DFT results

With a collision-limit estimate on ωB97M(2)//PBE0-D3(BJ), we obtain for the gas-phase reaction W(OEt)6 → W(OEt)5 + OEt (remark: not checked against measurements) a log10 of an upper bound on the high-pressure rate constant in s⁻¹ at 200 °C of -14.4, a log10 of an upper bound on the high-pressure rate constant in s⁻¹ at 300 °C of -8.2 and a log10 of an upper bound on the high-pressure rate constant in s⁻¹ at 400 °C of -3.9.
Calculations on the gas-phase reaction In(MeCp)3 → In(MeCp)2 + MeCp with a collision-limit estimate on r²SCAN-D4//PBE0-D3(BJ) (remark: not checked against measurements; a species has a lower, rearranged form) yield a log10 of an upper bound on the high-pressure rate constant in s⁻¹ at 200 °C of 1.6, a log10 of an upper bound on the high-pressure rate constant in s⁻¹ at 300 °C of 5.1 and a log10 of an upper bound on the high-pressure rate constant in s⁻¹ at 400 °C of 7.5.
With a collision-limit estimate on r²SCAN-D4//PBE0-D3(BJ), we obtain for the gas-phase reaction TeMe(OtBu) → TeMe + OtBu (remark: not checked against measurements; spin-orbit coupling is treated only roughly) a log10 of an upper bound on the high-pressure rate constant in s⁻¹ at 200 °C of -3.4, a log10 of an upper bound on the high-pressure rate constant in s⁻¹ at 300 °C of 0.4 and a log10 of an upper bound on the high-pressure rate constant in s⁻¹ at 400 °C of 3.1.
With a collision-limit estimate on CCSD(T)//PBE0-D3(BJ), we obtain for the gas-phase reaction AlMe2(tBu) → AlMe2 + tBu (remark: not checked against measurements) a log10 of an upper bound on the high-pressure rate constant in s⁻¹ at 200 °C of -13.3, a log10 of an upper bound on the high-pressure rate constant in s⁻¹ at 300 °C of -7.7 and a log10 of an upper bound on the high-pressure rate constant in s⁻¹ at 400 °C of -3.7.
Calculations on the gas-phase reaction Ti(NMe2)3(OiPr) → Ti(NMe2)3 + OiPr with a collision-limit estimate on PBE0-D3(BJ) (remark: not checked against measurements) yield a log10 of an upper bound on the high-pressure rate constant in s⁻¹ at 200 °C of -27.8, a log10 of an upper bound on the high-pressure rate constant in s⁻¹ at 300 °C of -19.6 and a log10 of an upper bound on the high-pressure rate constant in s⁻¹ at 400 °C of -13.7.
Calculations on the gas-phase reaction Sc(C5Me5)3 → Sc(C5Me5)2 + C5Me5 with a collision-limit estimate on r²SCAN-D4//PBE0-D3(BJ) (remark: not checked against measurements; at the collision or kT/h limit) yield a log10 of an upper bound on the high-pressure rate constant in s⁻¹ at 300 °C of 13.1 and a log10 of an upper bound on the high-pressure rate constant in s⁻¹ at 400 °C of 13.1.
With a collision-limit estimate on CCSD(T)//PBE0-D3(BJ), we obtain for the gas-phase reaction Ta(NEt)H3 → Ta(NEt)H2 + H (remark: not checked against measurements) a log10 of an upper bound on the high-pressure rate constant in s⁻¹ at 200 °C of -20.5, a log10 of an upper bound on the high-pressure rate constant in s⁻¹ at 300 °C of -14.0 and a log10 of an upper bound on the high-pressure rate constant in s⁻¹ at 400 °C of -9.4.
Calculations on the gas-phase reaction GeH3(NMe2) → GeH2(NMe2) + H with a collision-limit estimate on r²SCAN-D4//PBE0-D3(BJ) (remark: not checked against measurements) yield a log10 of an upper bound on the high-pressure rate constant in s⁻¹ at 200 °C of -17.8, a log10 of an upper bound on the high-pressure rate constant in s⁻¹ at 300 °C of -11.8 and a log10 of an upper bound on the high-pressure rate constant in s⁻¹ at 400 °C of -7.5.
Calculations on the gas-phase reaction TiCl3(dmp) → TiCl3 + dmp (dmp: 3-dimethylaminopropyl) with a collision-limit estimate on CCSD(T)//PBE0-D3(BJ) (remark: not checked against measurements) yield a log10 of an upper bound on the high-pressure rate constant in s⁻¹ at 200 °C of -11.1, a log10 of an upper bound on the high-pressure rate constant in s⁻¹ at 300 °C of -5.5 and a log10 of an upper bound on the high-pressure rate constant in s⁻¹ at 400 °C of -1.6.
With a collision-limit estimate on ωB97M-V//PBE0-D3(BJ), we obtain for the gas-phase reaction SiMe3(OMe) → SiMe2(OMe) + Me (remark: not checked against measurements) a log10 of an upper bound on the high-pressure rate constant in s⁻¹ at 200 °C of -25.1, a log10 of an upper bound on the high-pressure rate constant in s⁻¹ at 300 °C of -17.4 and a log10 of an upper bound on the high-pressure rate constant in s⁻¹ at 400 °C of -12.1.
Calculations on the gas-phase reaction [Cu(OMe)]2 → 2 Cu(OMe) with a collision-limit estimate on ωB97M-V//PBE0-D3(BJ) (remark: not checked against measurements; unsure, as CCSD(T) disagrees) yield a log10 of an upper bound on the high-pressure rate constant in s⁻¹ at 200 °C of -3.3, a log10 of an upper bound on the high-pressure rate constant in s⁻¹ at 300 °C of 0.4 and a log10 of an upper bound on the high-pressure rate constant in s⁻¹ at 400 °C of 3.0.
Calculations on the gas-phase reaction TiF4(thf) → TiF4 + THF (thf: tetrahydrofuran) with a collision-limit estimate on r²SCAN-D4//PBE0-D3(BJ) (remark: not checked against measurements) yield a log10 of an upper bound on the high-pressure rate constant in s⁻¹ at 200 °C of 10.4, a log10 of an upper bound on the high-pressure rate constant in s⁻¹ at 300 °C of 11.7 and a log10 of an upper bound on the high-pressure rate constant in s⁻¹ at 400 °C of 12.6.
With a collision-limit estimate on PBE0-D3(BJ), we obtain for the gas-phase reaction NiCl2(NH3) → NiCl2 + NH3 (remark: not checked against measurements) a log10 of an upper bound on the high-pressure rate constant in s⁻¹ at 200 °C of 3.3, a log10 of an upper bound on the high-pressure rate constant in s⁻¹ at 300 °C of 5.6 and a log10 of an upper bound on the high-pressure rate constant in s⁻¹ at 400 °C of 7.2.
With a collision-limit estimate on PBE0-D3(BJ), we obtain for the gas-phase reaction [Cu(OH)]2 → 2 Cu(OH) (remark: not checked against measurements) a log10 of an upper bound on the high-pressure rate constant in s⁻¹ at 200 °C of -4.6, a log10 of an upper bound on the high-pressure rate constant in s⁻¹ at 300 °C of -0.9 and a log10 of an upper bound on the high-pressure rate constant in s⁻¹ at 400 °C of 1.7.
With a collision-limit estimate on ωB97M(2)//PBE0-D3(BJ), we obtain for the gas-phase reaction ZnH(NEt2) → Zn(NEt2) + H (remark: not checked against measurements) a log10 of an upper bound on the high-pressure rate constant in s⁻¹ at 200 °C of -21.4, a log10 of an upper bound on the high-pressure rate constant in s⁻¹ at 300 °C of -14.7 and a log10 of an upper bound on the high-pressure rate constant in s⁻¹ at 400 °C of -10.0.
With a collision-limit estimate on ωB97M(2)//PBE0-D3(BJ), we obtain for the gas-phase reaction AlBr3(thf) → AlBr3 + THF (thf: tetrahydrofuran) (remark: not checked against measurements) a log10 of an upper bound on the high-pressure rate constant in s⁻¹ at 200 °C of 2.0, a log10 of an upper bound on the high-pressure rate constant in s⁻¹ at 300 °C of 4.9 and a log10 of an upper bound on the high-pressure rate constant in s⁻¹ at 400 °C of 6.9.
With a collision-limit estimate on ωB97M-V//PBE0-D3(BJ), we obtain for the gas-phase reaction SnEtCl3 → SnEtCl2 + Cl (remark: not checked against measurements) a log10 of an upper bound on the high-pressure rate constant in s⁻¹ at 200 °C of -23.5, a log10 of an upper bound on the high-pressure rate constant in s⁻¹ at 300 °C of -16.4 and a log10 of an upper bound on the high-pressure rate constant in s⁻¹ at 400 °C of -11.4.
Calculations on the gas-phase reaction AlBr3(NHMe2) → AlBr3 + HNMe2 with a collision-limit estimate on ωB97M(2)//PBE0-D3(BJ) (remark: not checked against measurements) yield a log10 of an upper bound on the high-pressure rate constant in s⁻¹ at 200 °C of -1.0, a log10 of an upper bound on the high-pressure rate constant in s⁻¹ at 300 °C of 2.4 and a log10 of an upper bound on the high-pressure rate constant in s⁻¹ at 400 °C of 4.8.
With a collision-limit estimate on ωB97M-V//PBE0-D3(BJ), we obtain for the gas-phase reaction GeH3(NMe2) → GeH3 + NMe2 (remark: not checked against measurements) a log10 of an upper bound on the high-pressure rate constant in s⁻¹ at 200 °C of -13.4, a log10 of an upper bound on the high-pressure rate constant in s⁻¹ at 300 °C of -7.9 and a log10 of an upper bound on the high-pressure rate constant in s⁻¹ at 400 °C of -4.0.
With a collision-limit estimate on PBE0-D3(BJ), we obtain for the gas-phase reaction Sn(OiPr)4 → Sn(OiPr)3 + OiPr (remark: not checked against measurements) a log10 of an upper bound on the high-pressure rate constant in s⁻¹ at 200 °C of -12.5, a log10 of an upper bound on the high-pressure rate constant in s⁻¹ at 300 °C of -6.7 and a log10 of an upper bound on the high-pressure rate constant in s⁻¹ at 400 °C of -2.6.
With a collision-limit estimate on CCSD(T)//PBE0-D3(BJ), we obtain for the gas-phase reaction InMe2(StBu) → InMe2 + StBu (remark: not checked against measurements) a log10 of an upper bound on the high-pressure rate constant in s⁻¹ at 200 °C of -15.4, a log10 of an upper bound on the high-pressure rate constant in s⁻¹ at 300 °C of -9.3 and a log10 of an upper bound on the high-pressure rate constant in s⁻¹ at 400 °C of -5.0.
Calculations on the gas-phase reaction [Li(OiPr)]2 → 2 Li(OiPr) with a collision-limit estimate on PBE0-D3(BJ) (remark: not checked against measurements) yield a log10 of an upper bound on the high-pressure rate constant in s⁻¹ at 200 °C of -7.9, a log10 of an upper bound on the high-pressure rate constant in s⁻¹ at 300 °C of -3.1 and a log10 of an upper bound on the high-pressure rate constant in s⁻¹ at 400 °C of 0.2.
With a collision-limit estimate on CCSD(T)//PBE0-D3(BJ), we obtain for the gas-phase reaction GaCl3(C2H4) → GaCl3 + C2H4 (remark: not checked against measurements) a log10 of an upper bound on the high-pressure rate constant in s⁻¹ at 200 °C of 12.3 and a log10 of an upper bound on the high-pressure rate constant in s⁻¹ at 300 °C of 13.1.
With a collision-limit estimate on CCSD(T)//PBE0-D3(BJ), we obtain for the gas-phase reaction YCp2(OSiMe3) → YCp2 + OSiMe3 (remark: not checked against measurements; the program warned about an electronic state) a log10 of an upper bound on the high-pressure rate constant in s⁻¹ at 200 °C of -43.4, a log10 of an upper bound on the high-pressure rate constant in s⁻¹ at 300 °C of -32.4 and a log10 of an upper bound on the high-pressure rate constant in s⁻¹ at 400 °C of -24.6.
With a collision-limit estimate on ωB97M(2)//PBE0-D3(BJ), we obtain for the gas-phase reaction Ni(CO)3(CNMe) → Ni(CO)2(CNMe) + CO (CNMe: methyl isocyanide) (remark: not checked against measurements) a log10 of an upper bound on the high-pressure rate constant in s⁻¹ at 200 °C of 1.3, a log10 of an upper bound on the high-pressure rate constant in s⁻¹ at 300 °C of 4.2 and a log10 of an upper bound on the high-pressure rate constant in s⁻¹ at 400 °C of 6.3.
With a collision-limit estimate on PBE0-D3(BJ), we obtain for the gas-phase reaction Nb(NH2)5 → Nb(NH2)4 + NH2 (remark: not checked against measurements) a log10 of an upper bound on the high-pressure rate constant in s⁻¹ at 200 °C of -10.3, a log10 of an upper bound on the high-pressure rate constant in s⁻¹ at 300 °C of -5.4 and a log10 of an upper bound on the high-pressure rate constant in s⁻¹ at 400 °C of -1.9.
With a collision-limit estimate on ωB97M-V//PBE0-D3(BJ), we obtain for the gas-phase reaction CuCl(CNMe) → CuCl + CNMe (CNMe: methyl isocyanide) (remark: not checked against measurements; unsure, as CCSD(T) disagrees) a log10 of an upper bound on the high-pressure rate constant in s⁻¹ at 200 °C of -4.5, a log10 of an upper bound on the high-pressure rate constant in s⁻¹ at 300 °C of -0.6 and a log10 of an upper bound on the high-pressure rate constant in s⁻¹ at 400 °C of 2.1.
Calculations on the gas-phase reaction SeH(OEt) → SeH + OEt with a collision-limit estimate on PBE0-D3(BJ) (remark: not checked against measurements) yield a log10 of an upper bound on the high-pressure rate constant in s⁻¹ at 200 °C of -4.2, a log10 of an upper bound on the high-pressure rate constant in s⁻¹ at 300 °C of -0.3 and a log10 of an upper bound on the high-pressure rate constant in s⁻¹ at 400 °C of 2.4.
Calculations on the gas-phase reaction InMe → In + Me with a collision-limit estimate on ωB97M(2)//PBE0-D3(BJ) (remark: not checked against measurements; spin-orbit coupling is treated only roughly) yield a log10 of an upper bound on the high-pressure rate constant in s⁻¹ at 200 °C of -8.4, a log10 of an upper bound on the high-pressure rate constant in s⁻¹ at 300 °C of -4.2 and a log10 of an upper bound on the high-pressure rate constant in s⁻¹ at 400 °C of -1.2.
With a collision-limit estimate on ωB97M(2)//PBE0-D3(BJ), we obtain for the gas-phase reaction Y(OMe)3 → Y(OMe)2 + OMe (remark: not checked against measurements) a log10 of an upper bound on the high-pressure rate constant in s⁻¹ at 200 °C of -32.3, a log10 of an upper bound on the high-pressure rate constant in s⁻¹ at 300 °C of -23.6 and a log10 of an upper bound on the high-pressure rate constant in s⁻¹ at 400 °C of -17.5.
With a collision-limit estimate on ωB97M(2)//PBE0-D3(BJ), we obtain for the gas-phase reaction WF6(NH2Me) → WF6 + MeNH2 (remark: not checked against measurements) a log10 of an upper bound on the high-pressure rate constant in s⁻¹ at 200 °C of 11.2 and a log10 of an upper bound on the high-pressure rate constant in s⁻¹ at 300 °C of 12.4.
Calculations on the gas-phase reaction ZrCl3(NEt2) → ZrCl3 + NEt2 with a collision-limit estimate on CCSD(T)//PBE0-D3(BJ) (remark: not checked against measurements) yield a log10 of an upper bound on the high-pressure rate constant in s⁻¹ at 200 °C of -23.3, a log10 of an upper bound on the high-pressure rate constant in s⁻¹ at 300 °C of -15.9 and a log10 of an upper bound on the high-pressure rate constant in s⁻¹ at 400 °C of -10.7.